Simulation summary

Y$_3$Mn$_4$ZnAl (C2/m, monoclinic)
functional: r²SCAN+rVV10
states at Fermi level: 0.635 per eV per atom

Li$_6$Mo$_2$O$_9$ (R$\bar{3}$m, rhombohedral)
functional: r2SCAN
formation energy: -2.21 eV/atom

Y$_2$Pt$_3$Zn$_{14}$ (R$\bar{3}$m, rhombohedral)
functional: r2SCAN
formation energy: -0.49 eV/atom

PbHgF$_4$ (I4$_1$/amd, tetragonal)
functional: PBEsol, harmonic
lowest optical phonon at Γ (negative if imaginary) by PBEsol: 16 cm⁻¹
highest phonon at Γ without the LO shift by PBEsol: 339 cm⁻¹
lowest phonon among the waves that double the cell (negative if imaginary) by PBEsol: -31 cm⁻¹
most imaginary phonon (negative, or 0 if there is none) by PBEsol: -31 cm⁻¹
top of the phonon spectrum by PBEsol: 343 cm⁻¹

Li$_2$Ru (Ibam, orthorhombic)
functional: r²SCAN+rVV10
formation energy: 0.28 eV/atom

YOCl (R-3m)
functional: r²SCAN+D4
computed excess of a free layer's least direct gap over its band gap: 0.34 eV
depth of a free layer's highest filled level below the vacuum's: 8.32 eV
step in the vacuum level across a free layer: 0.00 eV
computed excess of a free layer's band gap over the crystal's: 0.09 eV
net moment of a free layer: 0 μB per nm²

PdAuSn$_8$ (C222, orthorhombic)
functional: r2SCAN
bulk modulus: 62 GPa

Ba3CrO5 (I4/mcm)
functional: r²SCAN+U
formation energy: -2.80 eV/atom